* wurtzite AlN in No. 186, Ga_Al–V_N pair, charge +2, spin 1/2, about Cs symmetry, nucleus: Al with 3 N at 1.82 Å, 3.63 Å from the atom with the most spin: PBEsol on HSE06 geometries (remark: the isotropic part lacks core polarization) a_iso(²⁷Al) -1.93 MHz, axial part b of the aluminum-27 hyperfine interaction (A∥ = A_iso + 2b) 2.28 MHz
* θ-Al2O3 in No. 12, Ga_Al–V_O pair, charge +1, spin 1/2, on the Al site with 4 O at a mean 1.77 Å and the O site with 3 Al at a mean 1.83 Å, about Cs symmetry, nucleus: Al with 5 O at 1.83 to 1.96 Å, 3.36 Å from the atom with the most spin, mean of 2 alike: r2SCAN on HSE06 geometries (remark: this charge is never the stable one; the isotropic part lacks core polarization) a_iso(²⁷Al) 16.5 MHz, axial part b of the aluminum-27 hyperfine interaction (A∥ = A_iso + 2b) 3.35 MHz